Calculated properties

crystal	symmetry	functional	ΔHf [eV per atom]
Cu3 In6 Si1 Te13 Tl1	P1, #1	DFT (r2SCAN)	-0.35
Be4 Cu3 Ga1 Ni2	P4/mmm, #123	DFT (r2SCAN)	-0.23
Au1 Pd2 Ra2	Cmcm, #63	DFT (r2SCAN)	-0.57
Ge1 Ni6 Sc12	Im3̄, #204	DFT (r2SCAN)	-0.41
B4 Ta3	Immm, #71	DFT (r2SCAN)	-0.83
NO3Br	P21/m	rev-vdW-DF2	-0.13
O4 Si1 V1	Cmcm, #63	DFT (r2SCAN)	-2.71
K4 Pd2 Po1 S1 Se2	Pmm2, #25	vdW-DF-cx	-0.84
In4 Mg2 S5 Se3	P3m1, #156	r²SCAN+rVV10	-0.95
Ni3Ga4	Ia-3d	DFT (r2SCAN)	-0.41
TaWSi4	P4/mmm	r²SCANh	-0.38
K2 Mo2 O12 Re1 W1	R3̄m, #166	DFT (r2SCAN)	-2.16
Pt3 Rh1 W2	Pmn2₁, #31	DFT (r2SCAN)	-0.27
Ag1 Be4 Cu5	P4/m, #83	DFT (r2SCAN)	-0.01
VCr2SiB5	Pmm2	DFT (r2SCAN)	-0.36
Cu1 Gd2 O6 Ti1	P1̄, #2	r²SCAN+U	-3.10
NbIrSn	F-43m	DFT (r2SCAN)	-0.65
Ge1 S2 Te1	Pbcm, #57	r²SCAN+rVV10	-0.21
Co3GeSi5	Cmce	DFT (r2SCAN)	-0.32
Al3 B1 Be2 S8	P4̄, #81	hybrid DFT (HSE06)	-1.05
NiIn2O4	P4122	r²SCANh	-1.71
O6 Rb2 Te1 W1	P2₁3, #198	hybrid DFT (HSE06)	-1.76
ScGeTe3	P21/m	r²SCAN+D4	-0.68
LiYMgWN4	Pna21	DFT (r2SCAN)	-1.18
Li2 Pd1 Si1	F4̄3m, #216	DFT (r2SCAN)	-0.54
Ge1 Mg1 S2	P3̄m1, #164	HSE06+D3	-0.93
Cd1 In4 P4 S1	R3m, #160	DFT (r2SCAN)	-0.46
Li2 Mg3 O6 Pb1	C2/m, #12	DFT (r2SCAN)	-2.28
Be1 Ir4 Si2	Pnma, #62	DFT (PBEsol)	-0.63
ordered Sc₀.₁Al₀.₉N	P3m1, #156	DFT (r2SCAN)	-1.63
Te5 Zr1	Cmcm, #63	r²SCAN+D4	-0.58
LiAgIn2Te4	I-4	r²SCAN+rVV10	-0.54